Simulation summary

Task: estimate the r²SCAN result for an interstitial nitrogen atom paired with a substitutional sulfur atom on the molybdenum site in Mo (space group Im-3m, cubic) (supercell, N_sites = 108) (remark: not checked against measurements; the interaction reaches far, so further shells and periodic images may matter).
Answer: binding energy (of the most stable configuration found, positive if they attract) 1.082 eV

Q: What does RPBE on rescaled r²SCAN geometries give for the Mn_Ru + C_i defect complex in Ru (space group P6_3/mmc, hexagonal) (supercell, N_sites = 96) (remark: not checked against measurements; the functionals find different magnetic states)?
A: The binding energy (of the most stable configuration found, positive if they attract) is 0.312 eV.